DFT results

Q: What does PBEsol give for substitutional Bi on the Ta site (Bi$_\text{Ta}$) in ordered Ta$_{0.5}$Nb$_{0.5}$C (space group P$\bar{6}$m2, no. 187) (1 in 8)?
A: The mean density of states in a window of roughly ±0.4 eV centred on E$_{F}$ is 0.326 states/eV per atom.

Q: What does optB88-vdW give for the (11-20) surface of SrZrBi2 (space group R-3m) (6.5 Å film) (remark: doubtful: it includes the strain energy of another functional's geometry)?
A: The surface energy is 0.83 J m-2.